Sn4Ge2SeTe5 (#156), -3% equibiaxial strain in (0001) by PBE -> unit cell dimension a 4.237 Å, length of lattice vector c 22.94 Å, D_calc 6.223 g/cc, avg. NN distance r_NN 2.933 Å, shortest Sn–neighbor distance in the first coordination shell 2.857 Å, maximum first-shell bond length around tin 3.386 Å
K2PbCuCl6 (#225), under 1.5 GPa by r2SCAN -> unit cell dimension a 10.18 Å, D_calc 3.532 g/cc, avg. NN distance r_NN 2.664 Å, shortest Cu–neighbor distance in the first coordination shell 2.389 Å, maximum first-shell bond length around copper 2.389 Å, (V − V_0)/V_0 -4.005 %
příbramite (copper antimony diselenide), -2.4% equibiaxial strain in (010) by PBE -> unit cell dimension a 6.310 Å, unit-cell edge length b 4.121 Å, length of lattice vector c 14.66 Å, D_calc 5.981 g/cc, avg. NN distance r_NN 2.463 Å, shortest Se–neighbor distance in the first coordination shell 2.397 Å
HfZrCN (#160) by PBEsol -> unit cell dimension a 3.241 Å, length of lattice vector c 15.89 Å, D_calc 10.20 g/cc, avg. NN distance r_NN 2.281 Å, shortest N–neighbor distance in the first coordination shell 2.281 Å, maximum first-shell bond length around nitrogen 2.318 Å
RhCu (#65), under 3 GPa by r2SCAN -> unit cell dimension a 2.680 Å, unit-cell edge length b 4.443 Å, length of lattice vector c 4.321 Å, D_calc 10.75 g/cc, avg. NN distance r_NN 2.542 Å, shortest Cu–neighbor distance in the first coordination shell 2.542 Å
BaSrZr2O6 (#160), +2.25% equibiaxial strain in (0001) by PBEsol -> unit cell dimension a 6.010 Å, length of lattice vector c 14.18 Å, D_calc 5.653 g/cc, avg. NN distance r_NN 2.232 Å, shortest Zr–neighbor distance in the first coordination shell 2.082 Å, maximum first-shell bond length around zirconium 2.118 Å
γ-titanium monohydride (#131), under 5 GPa by LDA -> unit cell dimension a 2.842 Å, length of lattice vector c 4.511 Å, D_calc 4.454 g/cc, avg. NN distance r_NN 1.814 Å, shortest Ti–neighbor distance in the first coordination shell 1.814 Å, maximum first-shell bond length around titanium 1.814 Å
CdZnO2 (#156), -0.5% equibiaxial strain in (0001) by PBEsol -> unit cell dimension a 3.363 Å, length of lattice vector c 5.665 Å, D_calc 6.281 g/cc, avg. NN distance r_NN 2.016 Å, shortest Zn–neighbor distance in the first coordination shell 1.937 Å, maximum first-shell bond length around zinc 2.028 Å